Simulation summary

Formula, Symmetry, Method, Remark, Energy of mixing from TiGaSb and HfGaSb in the P4/nmm structure [meV/atom]
HfTiGa2Sb2, Imma, DFT (LDA), doubtful: it includes the strain energy of another functional's geometry, 14.93